Compound & Symmetry & Case & Theory & Remark & Result \\
\hline
rutile titania & P4$_{2}$/mnm, no. 136 & substitutional Mo on the Ti site, charge 0, spin 1, about C2h symmetry, nucleus: O with 2 Ti at 1.89 to 1.95 Å and 1 Mo at 2.05 Å, 2.05 Å from the atom with the most spin, mean of 2 alike & r2SCAN on HSE06 geometries & in a test radical the isotropic part was over 25% off the all-electron value & isotropic ¹⁷O hyperfine coupling a -1.36 MHz; axial ¹⁷O hyperfine coupling b (A∥ = a + 2b) 1.75 MHz \\
monoclinic zirconium dioxide & P2$_{1}$/c, no. 14 & substitutional Ru on the Zr site, charge +1, spin 3/2, about C1 symmetry, nucleus: O with 1 Ru at 2.04 Å and 3 Zr at 2.19 to 2.34 Å, 2.04 Å from the atom with the most spin & PBEsol on HSE06 geometries & - & isotropic ¹⁷O hyperfine coupling a -2.81 MHz; axial ¹⁷O hyperfine coupling b (A∥ = a + 2b) 2.82 MHz; quadrupole coupling eQVzz/h of ¹⁷O -3.03 MHz; net spin on the atom (in its Voronoi cell) 0.096 electrons \\